Computed values

ordered Mg0.125Zn0.875O in P3m1 | an optimally tuned hybrid (PBE-based) | tuned short-range Fock exchange fraction α: 29.0 % | Wannier function spread (tuning orbital): 0.91 Å²
Pb2HfO4 in P42/mbc | an optimally tuned hybrid (PBE-based) | tuned short-range Fock exchange fraction α: 22.0 % | Wannier function spread (tuning orbital): 1.25 Å²
KWO3F in P21/m | an optimally tuned hybrid (PBE-based) | tuned short-range Fock exchange fraction α: 24.9 % | Wannier function spread (tuning orbital): 1.07 Å²
RbIO3 (rubidium iodate) in R3m | an optimally tuned hybrid (PBE-based) | tuned short-range Fock exchange fraction α: 27.7 % | Wannier function spread (tuning orbital): 2.72 Å²
Ba4Sb2O in I4mm | an optimally tuned hybrid (PBE-based) | tuned short-range Fock exchange fraction α: 30.4 % | Wannier function spread (tuning orbital): 4.71 Å²
KSnP in R3m | an optimally tuned hybrid (PBE-based) | tuned short-range Fock exchange fraction α: 19.3 % | Wannier function spread (tuning orbital): 5.68 Å²
rutile zinc(II) fluoride in P4_2/mnm | an optimally tuned hybrid (PBE-based) | tuned short-range Fock exchange fraction α: 41.4 % | Wannier function spread (tuning orbital): 0.58 Å²
BaSr2BiI3 in P3_121 | an optimally tuned hybrid (PBE-based) | tuned short-range Fock exchange fraction α: 36.8 % | Wannier function spread (tuning orbital): 5.00 Å²